compound; case; method; remark; result
the aqueous oxidation of the Ge-Si bond of GeH3-SiH3 (a cluster model of SiGe) by H2O2 with NH3; 3 further explicit waters, etchant at 1 mol/L, its parts already together, multistep oxidation; LC-ωPBE-D3(BJ)/SMD//B3LYP-D4; "this method missed its lab check; ωB97M-V's barriers for Ge and SiGe are far above those from measured etch rates"; "Gibbs free energy of activation ΔG‡ at 25 °C for the greatest climb from the reactants or any previously reached minimum 103.0 kJ mol⁻¹; log10 of the pseudo-first-order Eyring rate constant per bond in s⁻¹ at 25 °C and 1 mol/L preassociated etchant -5.2"
aqueous cleavage of the Si-O bond of Si(OH)3-OB(OH)3⁻ (a cluster model of borosilicate glass) by HF2⁻ with NH4⁺; associative route in 1 M pre-associated etchant with 3 extra explicit solvent waters; ωB97M-V/C-PCM//B3LYP-D4; this method missed its lab check; "Gibbs free energy of activation ΔG‡ at 25 °C for the greatest climb from the reactants or any previously reached minimum 42.0 kJ mol⁻¹; log10 of the pseudo-first-order Eyring rate constant per bond in s⁻¹ at 25 °C and 1 mol/L preassociated etchant 5.4"
reaction in water of the H2F3⁻ anion with the silicon nitride model compound Si(NH2)F2-N(SiH3)2 to break the Si–N bond; 3 additional explicit water molecules, 1 M etchant, associative mechanism; LC-ωPBE-D3(BJ)/SMD//B3LYP-D4; "this method missed its lab check; ωB97M-V's Si-N barriers are far below those from measured etch rates"; "Gibbs free energy of activation ΔG‡ at 25 °C for the greatest climb from the reactants or any previously reached minimum 41.1 kJ mol⁻¹; log10 of the per-bond transition state theory rate in s⁻¹ at 25 °C in 1 M etchant 5.6"
scission by aqueous OH⁻ of the Hf–N bond in a HfF3-NH2 cluster modeling the oxidized surface of hafnium nitride; with 3 extra water molecules treated explicitly, 1 mol L⁻¹ etchant, via hydrolysis; LC-ωPBE-D3(BJ)/SMD//B3LYP-D4; "this method missed its lab check; the metal has fewer neighbors than in many solids, so may react far more easily than its film; the metal may hold too few waters; ωB97M-V's barriers on metals are below measured ones"; "Gibbs free energy of activation ΔG‡ at 25 °C for the greatest climb from the reactants or any previously reached minimum 56.3 kJ mol⁻¹; log10 of the per-bond transition state theory rate in s⁻¹ at 25 °C in 1 M etchant 2.9"
aqueous cleavage of the Si-O bond of SiF-O at a bridgehead of the cage Si(OSiH2O)3SiH (a cluster model of SiO2) by HF2⁻; 1 M etchant, 3 more waters treated explicitly, associative channel, distinct from the lowest-lying path found; PBE0-D3(BJ)/SMD//B3LYP-D4; this method missed its lab check; Gibbs free energy of activation ΔG‡ at 25 °C for the greatest climb from the reactants or any previously reached minimum 54.2 kJ mol⁻¹
aqueous cleavage of the Si-O bond of Si(CH2SiH3)(OH)2-OSiH3 (a cluster model of a low-k film or a silane's monolayer) by water (helped by H3PO4); 3 additional explicit water molecules, 1 M etchant, associative mechanism; r2SCAN-D4/SMD//B3LYP-D4; this method missed its lab check; "Gibbs free energy of activation ΔG‡ at 25 °C for the greatest climb from the reactants or any previously reached minimum 90.8 kJ mol⁻¹; log10 of the per-bond transition state theory rate in s⁻¹ at 25 °C in 1 M etchant -3.1"
HF2⁻-mediated Si-Si bond rupture of Si(OH)3-SiH2PH2 in aqueous solution, a cluster model of n-type (P-doped) Si; 3 additional explicit water molecules, 1 M etchant, associative mechanism; ωB97M-V/SMD//B3LYP-D4; this method missed its lab check; "Gibbs free energy of activation ΔG‡ at 25 °C for the greatest climb from the reactants or any previously reached minimum 53.3 kJ mol⁻¹; log10 of the per-bond transition state theory rate in s⁻¹ at 25 °C in 1 M etchant 3.4; dilute-limit log k at 25 °C (k = second-order Eyring rate constant per bond in M⁻¹ s⁻¹) 3.4"
cleavage of the Si-H bond of SiH2(CH3)-H (a cluster model of hydrogen-rich SiC or SiCO) by HF2⁻ in aqueous solution; microsolvated by 3 extra waters, 1 mol/L etchant, direct reaction without forming an adduct, not the most favorable path found; ωB97M-V/SMD//B3LYP-D4; this method missed its lab check; Gibbs free energy of activation ΔG‡ at 25 °C for the greatest climb from the reactants or any previously reached minimum 84.4 kJ mol⁻¹
aqueous cleavage of the Si-O bond of Si(OH)2F-OH by two HF; associative route in 1 M pre-associated etchant with 3 extra explicit solvent waters; ωB97M-V/C-PCM//B3LYP-D4; this method missed its lab check; "Gibbs free energy of activation ΔG‡ at 25 °C for the greatest climb from the reactants or any previously reached minimum 53.1 kJ mol⁻¹; log10 of the pseudo-first-order Eyring rate constant per bond in s⁻¹ at 25 °C and 1 mol/L preassociated etchant 3.5"
H3O⁺-assisted cleavage of the Si–O bond by H3PO4 in water for the Si(OSiH3)3-OH cluster model of SiO2; associative route in 1 M pre-associated etchant with 3 extra explicit solvent waters; ωB97M-V/SMD//B3LYP-D4; this method missed its lab check; "Gibbs free energy of activation ΔG‡ at 25 °C for the greatest climb from the reactants or any previously reached minimum 67.6 kJ mol⁻¹; log10 of the pseudo-first-order Eyring rate constant per bond in s⁻¹ at 25 °C and 1 mol/L preassociated etchant 1.0"
the aqueous cleavage of the Si-N bond of SiF3-NHSiH3 (a cluster model of silicon nitride) by H3PO4; 6 further explicit waters, etchant at 1 mol/L, an alternative to the lowest path found, associative path; LC-ωPBE-D3(BJ)/SMD//B3LYP-D4; "this method missed its lab check; rough, as a constrained structure stands in for a saddle; ωB97M-V's Si-N barriers are far below those from measured etch rates"; Gibbs free energy of activation ΔG‡ at 25 °C for the greatest climb from the reactants or any previously reached minimum 47.7 kJ mol⁻¹
the aqueous oxidation of the Ge-H bond of Ge(GeH3)(OH)2-H (a cluster model of germanium) by H2O2; 3 further explicit waters, etchant at 1 mol/L, an alternative to the lowest path found, one-step oxidation; PBE0-D3(BJ)/SMD//B3LYP-D4; "this method missed its lab check; ωB97M-V's barriers for Ge and SiGe are far above those from measured etch rates"; Gibbs free energy of activation ΔG‡ at 25 °C for the greatest climb from the reactants or any previously reached minimum 126.1 kJ mol⁻¹